compound & system & functional & remark & E(pre-reaction complex) − E(empty glass) − E(free molecule) [eV] \\
\hline
ZnSnO3 (amorphous) & reaction Zn-O + NH3 → Zn-NH2 + H-O of one molecule with one Zn-O bond, at one 1.92 Å bond of the attacked ZnO4 unit, selected for low transition-state energy, the leaving O bound to 2 Zn and 1 Sn at 123° and 125° from the bond & r²SCAN+rVV10 & not checked against measurements; a learned potential made the glass; other bonds change too; the search is unsure in glasses with a metal & 0.12 \\